Simulation summary

HSE06 run on LiGaGeO4 (space group P4122, #91) finished: calculated band gap = 4.8 eV
TASK run on Li6Mg2SnSe6 (space group R-3, #148) finished: calculated excess of the least direct gap over the band gap in TASK = 0.19 eV